crystal, symmetry, functional, remark, top zone-centre optical mode [cm-1]
monoclinic PdRb2AsP, "P21/m, No. 11", PBEsol, without LO-TO splitting, 400
Au2Ga2SeS3, Cm, HSE06, without LO-TO splitting, 372
Sc3As2Se, Immm, PBEsol, without LO-TO splitting, 262
ScZrRh6, P4/mmm, PET-OMat-S (machine-learned potential), without LO-TO splitting, 237